{"formula": "CoGaAl", "sg": "Cc", "xc": "r2SCAN", "calculated density [g/cc]": 6.81, "decomposition energy ΔE_d (compound minus competing phases) [meV per atom]": 163, "cohesive energy E_c [eV/atom]": 3.91, "Fermi-level density of states [per eV per atom]": 0.37}
{"formula": "Al₆CrTi₁₁N₆", "sg": "P31m, #157", "xc": "r2SCAN", "modulus of rigidity (G) [GPa]": 128, "Young modulus [GPa]": 305}